With DFT-r2SCAN, we obtain for Ho₂AgO₄ in Cmce (remark: 4f moments left out) a magnetic moment of 0.0 μB/atom.

With r²SCAN+rVV10, we obtain for CaIn₄ in C2/m a density of 6.14 g/cm³, an energy above competing phases of 12 meV/atom, a cohesive energy of 2.91 eV/atom and a states at Fermi level of 0.27 per eV per atom.

With DFT-r2SCAN, we obtain for Cu₂HgSnSe₂S₂ in C2 a shear modulus of 23 GPa and a Young's modulus of 62 GPa.

With DFT-r2SCAN, we obtain for CsDyBeTe₃ in Cmcm a lattice thermal conductivity along a at 300 K by the Boltzmann equation in r2SCAN of 1.34 W/(m K), a lattice thermal conductivity along b at 300 K by the Boltzmann equation in r2SCAN of 0.35 W/(m K), a lattice thermal conductivity along c at 300 K by the Boltzmann equation in r2SCAN of 0.73 W/(m K), a free path beyond which half of the heat is carried at 300 K by the Boltzmann equation in r2SCAN of 8.6 nm, a mean lattice thermal conductivity with one isotope of each element at 300 K by the Boltzmann equation in r2SCAN of 0.81 W/(m K) and a share of the heat-carrying phonons' scattering that is by four-phonon collisions at 300 K by the Boltzmann equation in r2SCAN of 13.5 %.

Calculations on stannite Ag₂ZnSnS₄ (temperature: 300) with DFT-PBEsol yield a lattice thermal conductivity in its best direction at 300 K by the Boltzmann equation in PBEsol of 1.88 W/(m K), a mean lattice thermal conductivity with one isotope of each element at 300 K by the Boltzmann equation in PBEsol of 1.72 W/(m K), a share of the heat-carrying phonons' scattering that is by four-phonon collisions at 300 K by the Boltzmann equation in PBEsol of 35.1 %, a free path beyond which half of the heat is carried at 300 K by the Boltzmann equation in PBEsol of 9.2 nm, a lattice thermal conductivity along a at 300 K by the Boltzmann equation in PBEsol of 1.88 W/(m K) and a lattice thermal conductivity along b at 300 K by the Boltzmann equation in PBEsol of 1.88 W/(m K).

With AMSET without the carriers' screening of phonons (r²SCAN's bands fitted to HSE06's, with spin-orbit coupling), we obtain for MgHg2Te3 in Imm2 (temperature: 600, bands: hse06, carriers: electrons, doping: 19) a Seebeck coefficient with 10¹⁹ electrons per cm³ at 600 K by AMSET of -107 μV/K, a peak power factor with electrons at 600 K by AMSET of 3.4 μW/(cm K²), a peak power factor with electrons at 600 K by AMSET along the best axis of 3.8 μW/(cm K²), a ratio of the best axis's peak power factor with electrons at 600 K by AMSET to the worst axis's at that doping of 1.2 and a peak figure of merit with electrons at 600 K for an assumed lattice of 0.18.

Calculations on Al2SbP in I-42d with DFT-HSE06 yield a highest vibration at Γ, without the longitudinal shift, in HSE06 of 422 cm⁻¹, a scattering efficiency of the strongest Raman line between 150 and 450 cm⁻¹ in HSE06 of 2356.0 10⁻⁹ per cm and steradian, a scattering efficiency of all the Raman lines between 150 and 450 cm⁻¹, longitudinal ones aside, in HSE06 of 3627.6 10⁻⁹ per cm and steradian, a share of the strongest Raman line between 150 and 450 cm⁻¹ in the spectrum's area, in HSE06 of 59 % and a strongest Raman line between 150 and 450 cm⁻¹ in HSE06 of 324 cm⁻¹.

Calculations on TiV(PO₄)₂ in C2/m (temperature: 300) with Boltzmann equation in the hybrid HSE06 (remark: without scattering by spins, k-mesh untested) yield a mean lattice thermal conductivity in HSE06 at 300 K of 16.7 W/(m K), a lattice thermal conductivity in its worst direction at 300 K by the Boltzmann equation in HSE06 of 13.68 W/(m K) and a ratio of the best direction's lattice thermal conductivity to the worst's at 300 K by the Boltzmann equation in HSE06 of 1.46.